DFT results

When Ag2In (Pmm2) (+1.2% biaxial strain in the (100) plane) is calculated with PET-OMAD-S (machine-learned potential), the ΔE vs. the undeformed cell is 1.629 meV/atom and the mean in-plane normal stress in the tension-positive convention is 1.110 GPa.
We ran rSCAN on hexagonal HfRuN2 (P-6m2, no. 187) and found that its electronic density of states near the Fermi level (within about 0.2 eV) is 0.637 states/eV per atom and its average Fermi velocity is 2.864 10⁵ m/s.
When orthorhombic SrPbTi2O6 (Pmm2, no. 25) (+3.6% axial strain in the [010] direction) is calculated with SevenNet-l3i5 (machine-learned potential), the atomic volume is 12.9 Å³/atom.
When AlB5N6 (Amm2) is calculated with DFT (LDA) (remark: doubtful), the harmonic average of the effective mass of holes over crystal directions is 1.148 m₀.
When Cr3Si (Fm-3m) is calculated with PET-OMat-S (machine-learned potential), the compression modulus is 159 GPa.
We ran DFT-PBEsol on tetragonal ZrMoC2 (P4/mmm, no. 123) and found that its atomic volume is 11.3 Å³/atom.
When orthorhombic CoNiF4 (Cmmm, no. 65) (+3.6% (001) biaxial strain) is calculated with PBE0, the theoretical bandgap energy is 5.40 eV.
When trigonal GaAl7N8 (P3m1, no. 156) (-1.5% (0001) biaxial strain) is calculated with DFT-PBE, the atomic volume is 10.5 Å³/atom.
When orthorhombic FeCo9 (Amm2, no. 38) (under 3 GPa pressure) is calculated with PET-OMat-S (machine-learned potential), the atomic volume is 10.0 Å³/atom.
When tetragonal indium sulfide (-0.5% (001) biaxial strain) is calculated with DFT (LDA), the electron band mass is 0.15 m₀.
When YPb3 (Pm-3m) is calculated with rSCAN, the average Fermi velocity is 6.368 10⁵ m/s.
We ran PET-OMAD-S (machine-learned potential) on 8H-silicon carbide (biaxially strained by +1.6% in the (10-10) plane, cell otherwise fixed) and found that its ΔE vs. the undeformed cell is 8.737 meV/atom and its mean in-plane normal stress in the tension-positive convention is 8.227 GPa.